Computed values

1. Ca2AgScSe4 (P2/m): r²SCAN shear modulus 30.6 GPa, Young's modulus 78.7 GPa, Poisson ratio 0.28, density 4.77 g/cm³, hydrostatic bulk modulus 60.9 GPa, universal anisotropy index 0.23
2. Mn2PdAu9 intermetallic (P4/mmm, no. 123): r²SCAN largest spin moment within a sphere 4.37 μB